Calculated properties

We ran hybrid DFT (HSE06) on Pb<sub>2</sub>AcNaS<sub>4</sub>(100) in I4/mmm (5.9 Å film) and found that its E<sub>surf</sub> is 0.2 J m⁻².
We ran DFT (PBEsol) on Sr substituting for Na in Na2UO4 in Pbam (1 in 8) and found that its a-axis lattice constant is 5.765 Å, its cell parameter along the b axis is 9.881 Å, its cell parameter along the c axis is 3.494 Å, its average nearest-neighbor distance at the 7-coordinate dopant site is 2.514 Å and its relative variation of the volume per atom is 2.690 %.
When TaTi<sub>8</sub>(110) in I4/mmm (6.1 Å film) is calculated with DFT (PBEsol), the E<sub>surf</sub> is 1.8 J m⁻².
When a Ta atom occupying a Ti lattice site (Ta<sub>Ti</sub>) in Zn<sub>2</sub>IrTi in F-43m (1 in 8) is calculated with PET-OMAD-S (machine-learned potential), the ΔE<sub>sub</sub> is 0.6 eV.
We ran DFT (r2SCAN) on IrCs<sub>2</sub>ClBr<sub>5</sub> in I4mm and found that its DOS near E<sub>F</sub> (about ±0.2 eV) is 0.667 states/eV per atom, its spin polarization near E<sub>F</sub> is -91.74 % and its maximum spin magnetic moment on a single atom is 0.566 Bohr magnetons.
We ran PBEsol+DMFT on a Mo atom occupying a Mg lattice site (Mo<sub>Mg</sub>) in chalcopyrite MgSiP<sub>2</sub> (25% Mo) and found that its largest screened d-shell local moment in the paramagnetic phase is 0.355 Bohr magnetons and its maximum instantaneous local moment of a d shell is 1.685 Bohr magnetons.
We ran B1WC on neutral interstitial F (F<sub>i</sub>) in HgAcO<sub>6</sub>I in P312 (27-atom cell) (remark: doubtful) and found that its net μ<sub>spin</sub> per cell is 0.248 Bohr magnetons and its maximum spin magnetic moment on a single atom is 0.033 Bohr magnetons.
We ran OFR2 on the neutral La vacancy (V<sub>La</sub>) in Al<sub>7</sub>Ag<sub>2</sub>La<sub>2</sub>Sr in C2/m (36-atom cell) and found that its DOS near E<sub>F</sub> (about ±0.4 eV) is 0.436 states/eV per atom.